DFT-HSE06 run on Na₄K₄SOSe₂ in I4mm, #107 (remark: doubtful: the cell and its end members may not have kept one structure) finished: mixing enthalpy with respect to P4mm K₂Na₂SSe and P4mm K₂Na₂OSe = -2.171 meV/atom